Calculated properties

WC gives bismuth oxyselenide (I4/mmm) a calculated band gap Eg of 0.41 eV.
DFT (LDA) predicts that As₄B₃Sb (P4̄m2) has a calculated band gap Eg of 0.00 eV.